Simulation summary

Crystal & Case & Method & Remark & Core-level Ti 2p3/2 binding-energy shift (relative to the substrate's own line) [eV] \\
\hline
hydroxylated anatase TiO$_2$(001) surface (4.7 terminal OH/nm²) & surface Ti atom (bonded to 6 O; 1.4 Å below the adsorbate-free surface's top heavy atom) beside reacted XeF2 (split into Xe (with no bond to the surface) and 2 × F (on Ti)), coverage 0.78 per nm² & PBEsol ΔSCF on r²SCAN+rVV10 geometries & its lab check passed, but had no case like this; the real surface's full reconstruction is left out; other products may be lower; less sure for a transition metal in a compound & -0.27 \\
bare TiN (100) substrate & surface Ti atom (bonded to 5 N, and to F of the adsorbate; 0.1 Å below the adsorbate-free surface's top heavy atom; one of 4 alike) beside the adsorbed product of the step WF5* → WF4* + F* (earlier: WF6 dissociates at its bond to F), coverage 0.86 per nm² & RPBE ΔSCF on r²SCAN+rVV10 geometries & its lab check passed, but had no case like this; the product may have lower forms & 0.07 \\